Calculated properties

Cl on O's site in amorphous In2O3, at an O site originally bonded to In at 2.09 Å, In at 2.14 Å, In at 2.21 Å, In at 2.27 Å | r2SCAN meta-GGA (remark: a learned potential made the glass; not checked against measurements; one site in one model; a lower form of another sort isn't counted) | reaction energy ΔE for V_O (charge 0) + ½Cl2 → filled site (charge +1) with E_F at the conduction band minimum (negative if favourable) -1.89 eV | reaction energy ΔE for V_O (charge +2) + ½Cl2 → filled site (charge +1) with E_F at the conduction band minimum (negative if favourable) -1.03 eV
O-site N dopant in low-density a-InGaZnO4 (5.53 g/cc), threefold O site in the pristine host, with Ga at 1.86 Å, Zn at 1.96 Å and In at 2.11 Å | HSE06 hybrid DFT (remark: a learned potential made the glass; not checked against measurements, and a related check on crystals missed; one site in one model) | reaction energy ΔE for V_O (charge 0) + ½N2 → filled site (charge -1) with E_F at the conduction band minimum (negative if favourable) 0.01 eV | reaction energy ΔE for V_O (charge +2) + ½N2 → filled site (charge -1) with E_F at the conduction band minimum (negative if favourable) -0.14 eV
O-site F dopant in amorphous InGaZnO (In/Ga/Zn = 3/2/1), O site, originally CN = 3 with r(O–In) = 2.08, 2.13, 2.27 Å | HSE06 hybrid DFT (remark: a learned potential made the glass; not checked against measurements; one site in one model) | reaction energy ΔE for V_O (charge 0) + ½F2 → filled site (charge +1) with E_F at the conduction band minimum (negative if favourable) -4.19 eV | reaction energy ΔE for V_O (charge +2) + ½F2 → filled site (charge +1) with E_F at the conduction band minimum (negative if favourable) -4.78 eV
F on O's site in amorphous In-Ga-Zn oxide (In:Ga:Zn = 2:1:1), at an O site originally bonded to Ga at 1.87 Å, In at 2.05 Å, In at 2.14 Å | HSE06 hybrid DFT (remark: a learned potential made the glass; not checked against measurements; one site in one model) | reaction energy ΔE for V_O (charge 0) + ½F2 → filled site (charge +1) with E_F at the conduction band minimum (negative if favourable) -3.95 eV | reaction energy ΔE for V_O (charge +2) + ½F2 → filled site (charge +1) with E_F at the conduction band minimum (negative if favourable) -4.95 eV
Cl-for-O substitution in amorphous Ga-Zn oxide with 1 Ga to every 5 Zn, averaged across sites | r2SCAN meta-GGA (remark: a learned potential made the glass; not checked against measurements) | reaction energy ΔE for V_O (charge 0) + ½Cl2 → filled site (charge +1) with E_F at the conduction band minimum (negative if favourable) -2.04 eV | reaction energy ΔE for V_O (charge +2) + ½Cl2 → filled site (charge +1) with E_F at the conduction band minimum (negative if favourable) -2.44 eV
F-for-O substitution in amorphous In-Ga oxide with 1 In to every 1 Ga, at the oxygen site bound to gallium at 1.82 and 2.01 Å and to indium at 2.16 and 2.20 Å prior to defect formation | HISS (remark: a learned potential made the glass; not checked against measurements; one site in one model) | reaction energy ΔE for V_O (charge 0) + ½F2 → filled site (charge +1) with E_F at the conduction band minimum (negative if favourable) -4.31 eV | reaction energy ΔE for V_O (charge +2) + ½F2 → filled site (charge +1) with E_F at the conduction band minimum (negative if favourable) -4.37 eV
F on O's site in amorphous Ga2O3, at an O site originally bonded to Ga at 1.81 Å, Ga at 1.89 Å, Ga at 1.90 Å | HSE06 hybrid DFT (remark: a learned potential made the glass; not checked against measurements; one site in one model) | reaction energy ΔE for V_O (charge 0) + ½F2 → filled site (charge +1) with E_F at the conduction band minimum (negative if favourable) -3.21 eV | reaction energy ΔE for V_O (charge +2) + ½F2 → filled site (charge +1) with E_F at the conduction band minimum (negative if favourable) -6.26 eV
O-site F dopant in amorphous InGaZnO (In/Ga/Zn = 1/3/6), O site originally coordinated by Ga (1.84 Å) and three Zn (1.99, 2.01 and 2.07 Å) | HISS (remark: a learned potential made the glass; not checked against measurements; one site in one model) | reaction energy ΔE for V_O (charge 0) + ½F2 → filled site (charge +1) with E_F at the conduction band minimum (negative if favourable) -4.59 eV | reaction energy ΔE for V_O (charge +2) + ½F2 → filled site (charge +1) with E_F at the conduction band minimum (negative if favourable) -5.30 eV